Computed values

crystal	system	theory	remark	principal value of A(⁶⁹Ga) closest to zero [MHz]	⁶⁹Ga A-tensor eigenvalue of intermediate magnitude [MHz]	principal value of A(⁶⁹Ga) with the greatest magnitude [MHz]
wurtzite GaN	nearest-neighbor F_{N}–Mg_{Ga} pair, charge 0, spin 1/2, about C1 symmetry, nucleus: Ga with 4 N at 1.94 to 1.95 Å, 3.15 Å from the atom with the most spin	HSE06	this charge is never the stable one; the isotropic part lacks core polarization	66.4	67.0	76.2